{"compound": "clean (11-20) surface of GaN", "system": "neutral As atom on N's site, slab model with a 1.14 nm² lateral cell", "method": "rev-vdW-DF2//r2SCAN+rVV10", "remark": "r2SCAN+rVV10 missed its lab check", "E_seg from atomic layer 5 to the outermost atomic layer (negative if favourable) [eV]": -3.50, "E_seg (atomic layer 5 → 2, negative = favorable) [eV]": -0.60, "seg. energy (5th → 3rd atomic plane, negative if the 3rd is preferred) [eV]": -0.30, "5th-to-4th-layer segregation energy (negative if favourable) [eV]": -0.08}
{"compound": "pristine AlN(11-20)", "system": "neutral S atom on N's site, simulation box cross-sectional area: 1.07 nm2", "method": "RPBE//r2SCAN+rVV10", "remark": "r2SCAN+rVV10 missed its lab check; the reference has a trapped carrier, so it depends on that one's depth", "E_seg (layer 5 → top layer), negative if favourable [eV]": -3.05, "segregation energy from the fifth atomic layer to the second atomic layer (negative if favourable) [eV]": -1.32, "E_seg,5→3 (negative if favorable) [eV]": -0.69, "segregation energy from the fifth atomic layer to the fourth atomic layer (negative if favourable) [eV]": -0.25}